Simulation summary

Compound	Case	Functional	Minimum interatomic distance between H of the adsorbed molecule and Cl of the substrate surface [Å]	net Bader charge on the adsorbed molecule [e]
β-Si3N4(0001) with 6.0 Cl and 6.0 NH per nm²	bis(cyclopentadienyl)ruthenium adsorbed, 1.50 nm² cell	r2SCAN+rVV10	2.83	0.00